DFT results

HSE06 + SOC run on K3MoO3(PO4) in C2/m, hole carriers (remark: The holes are so heavy that they may hop rather than move in bands, which the calculation assumes) finished: Seebeck coefficient at 900 K (doping 1e+18 per cm³) = 790 μV/K, Seebeck coefficient at 900 K (doping 1e+19 per cm³) = 592 μV/K, Seebeck coefficient at 900 K (doping 1e+20 per cm³) = 393 μV/K, Seebeck coefficient at 900 K (doping 1e+21 per cm³) = 194 μV/K
r2SCAN + SOC run on WSe2 (tungsten diselenide) in P-6m2, conduction-band electrons (remark: The undoped crystal's own electrons and holes change the coefficient by 10 μV/K or more up to 10¹⁸ per cm³ at 900 K, and the second set's often at heavier doping and lower temperature too. Those values hang on the gap, and on giving electrons and holes the same relaxation time. r2SCAN usually makes a gap too narrow. HSE06 gives these bands a gap of 1.46 eV) finished: Seebeck coefficient at 900 K (doping 1e+18 per cm³) = -688 μV/K, Seebeck coefficient at 900 K (doping 1e+19 per cm³) = -526 μV/K, Seebeck coefficient at 900 K (doping 1e+20 per cm³) = -332 μV/K, Seebeck coefficient at 900 K (doping 1e+21 per cm³) = -157 μV/K
r2SCAN + SOC run on HfZrTiNi3PdAs4 in Pm, electrons (remark: The undoped crystal's own electrons and holes change the coefficient by 10 μV/K or more up to 10²¹ per cm³ at 300 K, up to 10²¹ at 600 K and up to 10²¹ at 900 K, and the second set's often at heavier doping and lower temperature too. Those values hang on the overlap, and on giving electrons and holes the same relaxation time. r2SCAN can close a real gap. HSE06 gives these bands no gap) finished: Seebeck coefficient at 900 K (doping 1e+18 per cm³) = -13 μV/K, Seebeck coefficient at 900 K (doping 1e+19 per cm³) = -14 μV/K, Seebeck coefficient at 900 K (doping 1e+20 per cm³) = -18 μV/K, Seebeck coefficient at 900 K (doping 1e+21 per cm³) = -54 μV/K
r2SCAN + SOC run on Tl3VO4 (thallium(I) orthovanadate) in Imm2, hole carriers finished: Seebeck coefficient at 900 K (doping 1e+18 per cm³) = 726 μV/K, Seebeck coefficient at 900 K (doping 1e+19 per cm³) = 528 μV/K, Seebeck coefficient at 900 K (doping 1e+20 per cm³) = 332 μV/K, Seebeck coefficient at 900 K (doping 1e+21 per cm³) = 155 μV/K
r2SCAN + SOC run on Au3SbS3 in R3c, conduction-band electrons finished: Seebeck coefficient at 900 K (doping 1e+18 per cm³) = -676 μV/K, Seebeck coefficient at 900 K (doping 1e+19 per cm³) = -478 μV/K, Seebeck coefficient at 900 K (doping 1e+20 per cm³) = -283 μV/K, Seebeck coefficient at 900 K (doping 1e+21 per cm³) = -107 μV/K
HSE06 + SOC run on LaNbO4 in P2/c, holes finished: Seebeck coefficient at 900 K (doping 1e+18 per cm³) = 792 μV/K, Seebeck coefficient at 900 K (doping 1e+19 per cm³) = 594 μV/K, Seebeck coefficient at 900 K (doping 1e+20 per cm³) = 397 μV/K, Seebeck coefficient at 900 K (doping 1e+21 per cm³) = 209 μV/K
HSE06 + SOC run on MoO3 (molybdenum trioxide) in Pna2_1, hole carriers finished: Seebeck coefficient at 900 K (doping 1e+18 per cm³) = 872 μV/K, Seebeck coefficient at 900 K (doping 1e+19 per cm³) = 674 μV/K, Seebeck coefficient at 900 K (doping 1e+20 per cm³) = 476 μV/K, Seebeck coefficient at 900 K (doping 1e+21 per cm³) = 277 μV/K
r2SCAN + SOC run on CsKNa2Li12Si4O16 in I4/m, hole carriers (remark: The holes are so heavy that they may hop rather than move in bands, which the calculation assumes) finished: Seebeck coefficient at 900 K (doping 1e+18 per cm³) = 821 μV/K, Seebeck coefficient at 900 K (doping 1e+19 per cm³) = 622 μV/K, Seebeck coefficient at 900 K (doping 1e+20 per cm³) = 424 μV/K, Seebeck coefficient at 900 K (doping 1e+21 per cm³) = 227 μV/K
r2SCAN + SOC run on BaPtF in R-3m, conduction-band electrons (remark: The undoped crystal's own electrons and holes change the coefficient by 10 μV/K or more up to 10¹⁸ per cm³ at 600 K and up to 10¹⁹ at 900 K, and the second set's often at heavier doping and lower temperature too. Those values hang on the gap, and on giving electrons and holes the same relaxation time. r2SCAN usually makes a gap too narrow. HSE06 gives these bands a gap of 0.75 eV) finished: Seebeck coefficient at 900 K (doping 1e+18 per cm³) = -210 μV/K, Seebeck coefficient at 900 K (doping 1e+19 per cm³) = -228 μV/K, Seebeck coefficient at 900 K (doping 1e+20 per cm³) = -143 μV/K
r2SCAN + SOC run on SrSnO3 (strontium stannate) in R-3c, conduction-band electrons finished: Seebeck coefficient at 900 K (doping 1e+18 per cm³) = -499 μV/K, Seebeck coefficient at 900 K (doping 1e+19 per cm³) = -304 μV/K, Seebeck coefficient at 900 K (doping 1e+20 per cm³) = -129 μV/K
r2SCAN + SOC run on MgCd4Te5 in R3m, conduction-band electrons finished: Seebeck coefficient at 900 K (doping 1e+18 per cm³) = -366 μV/K, Seebeck coefficient at 900 K (doping 1e+19 per cm³) = -182 μV/K, Seebeck coefficient at 900 K (doping 1e+20 per cm³) = -58 μV/K
HSE06 + SOC run on CdZnSi2P4 in I-4, conduction-band electrons finished: Seebeck coefficient at 900 K (doping 1e+18 per cm³) = -628 μV/K, Seebeck coefficient at 900 K (doping 1e+19 per cm³) = -431 μV/K, Seebeck coefficient at 900 K (doping 1e+20 per cm³) = -247 μV/K, Seebeck coefficient at 900 K (doping 1e+21 per cm³) = -104 μV/K
DFT-HSE06 run on rock salt dysprosium antimonide, conduction-band electrons finished: Seebeck coefficient at 900 K (doping 1e+18 per cm³) = -12 μV/K, Seebeck coefficient at 900 K (doping 1e+19 per cm³) = -12 μV/K, Seebeck coefficient at 900 K (doping 1e+20 per cm³) = -14 μV/K, Seebeck coefficient at 900 K (doping 1e+21 per cm³) = -24 μV/K
r2SCAN + SOC run on BaZnOS in Cmcm, holes finished: Seebeck coefficient at 900 K (doping 1e+18 per cm³) = 654 μV/K, Seebeck coefficient at 900 K (doping 1e+19 per cm³) = 456 μV/K, Seebeck coefficient at 900 K (doping 1e+20 per cm³) = 264 μV/K, Seebeck coefficient at 900 K (doping 1e+21 per cm³) = 116 μV/K
r2SCAN + SOC run on monoclinic Cu2SiS3 in Cc, holes finished: Seebeck coefficient at 900 K (doping 1e+18 per cm³) = 787 μV/K, Seebeck coefficient at 900 K (doping 1e+19 per cm³) = 589 μV/K, Seebeck coefficient at 900 K (doping 1e+20 per cm³) = 392 μV/K, Seebeck coefficient at 900 K (doping 1e+21 per cm³) = 201 μV/K
HSE06 + SOC run on KHgSb in P6_3/mmc, hole carriers finished: Seebeck coefficient at 900 K (doping 1e+18 per cm³) = -118 μV/K, Seebeck coefficient at 900 K (doping 1e+19 per cm³) = -12 μV/K, Seebeck coefficient at 900 K (doping 1e+20 per cm³) = 220 μV/K, Seebeck coefficient at 900 K (doping 1e+21 per cm³) = 85 μV/K